Simulation summary

Q: What does AM05 give for Hf2Pt3 (I4/mmm)?
A: The V/N is 17 Å^3/atom.

Task: estimate the HSE06+D3(BJ) result for GeZr4S3Se7 (P3m1, No. 156).
Answer: V/N 23 Å^3/atom

Task: estimate the HSE06 result for FrNa4Br5 (Immm, No. 71).
Answer: V/N 33 Å^3/atom

Task: estimate the PBEsol result for BaO4 (C2/c, No. 15).
Answer: V/N 14 Å^3/atom